crystal & symmetry & case & functional & remark & result \\
\hline
Ti₂VAu & P4/mmm & Ni_Au center, 1 in every 8 substituted & HSE06 hybrid DFT & - & substitution energy 0.5 eV \\
MnAlSi & P4/nmm & - & r2SCAN meta-GGA & doubtful & Voigt–Reuss–Hill shear modulus 82.21 GPa; VRH Young's modulus 204.9 GPa; c11 212.5 GPa; c12 107.8 GPa; c13 68.13 GPa; c33 299.9 GPa \\
Cu₂MnSiS₄ & Pmn2₁ & neutral Si_Cu center, supercell of 32 atoms & r2SCAN meta-GGA & - & total spin magnetic moment of the cell 19 Bohr magnetons; maximum site-projected spin moment 4.331 Bohr magnetons \\
ScZnIn2 & - & (001) film, about 7 Å thick ({0001} on the underlying hexagonal axes), with Ga for the outermost In & DFT (PBEsol) & - & average DOS within approximately ±0.2 eV of the Fermi level 0.616 states/eV per atom \\